Within hybrid DFT (HSE06), substitutional copper on the hafnium site (Cu_Hf) (13-fold site) in hafnium telluride Hf3Te2 (I4/mmm) (1 in 15) is found to have a N(E) within ~0.4 eV of EF of 0.408 states/eV per atom.

La2Zr2O7 (Fd-3m) was studied in TPSSh, where its computed max. energy gap near EF equals 5.030 eV and its computed E_gap (HOMO-LUMO) equals 5.030 eV.

Neutral antisite magnesium on the copper sublattice (Mg_Cu) in intermetallic MgCu2Zn10 (P-1) (26-atom cell, from the pure elements) was studied in DFT (PBEsol), where its formation energy E_f equals 0.73 eV.

Within DFT (PBEsol), the vanadium molybdenum tantalum oxide VMoTaO6 (P-42_1m) (remark: without LO-TO splitting) is found to have an ω_max(Γ) of 797 cm^-1.

Within r2SCAN+D3(BJ), substitutional gallium on the zinc site (Ga_Zn) (next to 8 Y and 6 Zn) in intermetallic Y6RhZn5 (C2/m) (1 in 15) is found to have a substitutional energy of -0.68 eV.

A neutral Si vacancy (site 1 of 2) in SnGeSi2O8 (P2) (24-atom cell) was studied in LAK, where its total spin moment per cell equals 4 μ_B and its maximum site-projected spin moment equals 0.673 μ_B.

the (10-10) intermetallic Nb2V3Al surface (P6_3/mmc) (12.7 Å film) was studied in SG4 (remark: doubtful: it includes the strain energy of another functional's geometry), where its γ_surf equals 2.86 J/m^2.

Within hybrid DFT (HSE06), a neutral tantalum vacancy (V_Ta) (next to 1 Ta and 7 W) in intermetallic Ta3W13 (Amm2) (32-atom cell, Ta-rich) (remark: doubtful: it includes the strain energy of another functional's geometry) is found to have a formation energy E_f of 5.45 eV.

the (110) intermetallic Pd3CuGa2 surface (P4/mmm) (4.4 Å film) was studied in hybrid DFT (HSE06), where its N(E) within ~0.2 eV of EF equals 0.345 states/eV per atom.

Within r2SCAN+SOC, substitutional tantalum on the hafnium site (Ta_Hf) in hafnium zirconium antimonide Hf2Zr3Sb3 (P6_3/mcm) (1 in 8) is found to have a N(E) within ~0.4 eV of EF of 0.764 states/eV per atom.

Within DFT (PBEsol), the (010) surface of TiTa2Mo (Immm) (4.6 Å film) is found to have a N(E) within ~0.2 eV of EF of 1.407 states/eV per atom.

Within r2SCAN+rVV10, MnTe2 (P-3m1) is found to have a cell length a of 3.918 Å and a c-axis length of 5.927 Å.